crystal	space group	functional	formation energy per atom [eV atom⁻¹]
RuTiSn	P63/mmc	PBE	-0.35
YAl2N3	P-3m1	PBE	-1.12